DFT results

Compound  Case  Functional  Remark  ⁶⁷Zn NMR quadrupolar coupling parameter C_Q [MHz]  Quadrupole asymmetry parameter η
glassy InGaZnO4  Zn atom (bonded to 6 O at 1.95 to 2.27 Å), defect-free, quenched sample 7  DFT-r2SCAN  such values missed their lab check; a learned potential made the glass  -18.8  0.51